crystal & system & functional & remark & result \\
\hline
aniline adsorbed on bare AlN(10-10) & coverage 1.08 per nm², intact & rev-vdW-DF2//r2SCAN+rVV10 & not checked against measurements & adsorption energy (negative if bound) -2.14 eV \\
regular C–C bond in the near-interface region of SiO$_{2}$-covered 4H-SiC polar surfaces (structural model 4) & 1.1 Å into the 4H-SiC from interface 1, the Si face, (0001), of 4H-SiC against SiO2, total charge 0, reaction: C-C + H2O → C-OH + H-C & r2SCAN+rVV10 & one path at one site in one model; not checked against measurements & forward barrier 3.36 eV; reverse barrier 1.68 eV; reaction energy (final less initial state) 1.68 eV \\